formula & space group & functional & result \\
\hline
Cd$_6$FeO$_8$ & I4/mmm, no. 139 & HSE06 & largest absolute integrated magnetization in any Fe atomic sphere 3.42 μB; largest absolute integrated magnetization in any O atomic sphere 0.12 μB \\
Br$_3$Na$_9$O$_2$ & P$\bar{3}$m1, no. 164 & r2SCAN & energy above the hull (EAH) 76 meV atom⁻¹; cohesive energy 2.68 eV atom⁻¹; D$_{calc}$ 2.60 g/cm3 \\
P$_2$PdSe$_3$Y$_6$ & C2/m, no. 12 & r2SCAN & absorption cross section per unit volume of a small sphere in water from 400 to 700 nm 16 μm²/μm³; absorption cross section per unit volume of a small sphere in water from 700 to 1350 nm 16 μm²/μm³ \\
In$_3$O$_2$Ti$_9$ & C2, no. 5 & r2SCAN & plasma frequency 1.34 eV; rms band velocity at the Fermi level 1.51 ×10⁵ m/s; resistivity–mean free path product (ρλ) 44.0 ×10⁻¹⁶ Ω m²; lowest free-carrier plasma energy 0.95 eV; plasma frequency along the direction where it is highest 1.79 eV; resistivity–mean free path product along the best axis 25.5 ×10⁻¹⁶ Ω m² \\